PBEsol+U+D3 predicts that CuLuO2 (#194) has a volume per atom of 14.3 Å^3/atom. optB86b-vdW predicts that S2Sb (#12) (+1% isotropic strain within the (001) plane) has a volume per atom of 23.4 Å^3/atom. r2SCAN+D4 gives ordered InP0.75Sb0.25 (#38) (+0.75% isotropic strain within the (100) plane) a volume per atom of 28.0 Å^3/atom. N12 predicts that AlGa2NP2 (#44) has a volume per atom of 16.3 Å^3/atom.